With r2SCAN+rVV10, we obtain for a Ti atom (in I3Ti; bonded to 3 I, and to 4 Si and 3 Co of the surface) of reacted TiI4 (split into I3Ti (on Co and Si) and I (on Co and Si)) on clean CoSi₂(111) surface with Si–Co–Si trilayer termination (θ = 0.91 nm⁻²) (remark: other products may be lower) a minimum Ti–I bond length of 2.63 Å, a largest bond length d(Ti–I) of 2.99 Å, a min. Ti-Si bond length (to surface) of 2.50 Å, a max. Ti-Si bond length (adsorbate-substrate) of 2.87 Å, a min. Ti-Co bond length (to surface) of 2.67 Å and a max. Ti-Co bond length (adsorbate-substrate) of 2.83 Å.